First-principles data

[PBE+rVV10L] ε-GaTe in P-6m2, sheet, 3 layers: VBM depth below vacuum = 4.70 eV [measured: GaTe (C2/m): ionisation energy 4.95 eV]
[PBEsol] Ag2S in Cmcm, (100) surface, 7.0 Å film: VBM depth below vacuum = 5.01 eV
[HSE06@PBE] monoclinic ordered WSe1.5S0.5 in Cm, no. 8, two-dimensional structure, 1L: VBM depth below vacuum = 5.33 eV
[HSE03] I-WCu2S4, two-dimensional structure, 1L: VBM depth below vacuum = 6.28 eV